Computed values

When the removal of one surface atom as SiI(g) on 4H-SiC(0001) with a full H monolayer on the surface Si atoms, after 3.1 nm⁻² of the H have been replaced by I (cell area 0.98 nm²) is calculated with rev-vdW-DF2//r2SCAN+rVV10 (remark: not checked against measurements; an upper bound; on the hexagonally stacked one of this polytype's two terraces), the lowest removal energy found among the sites, with any ligands supplied by the surface is 9.11 eV.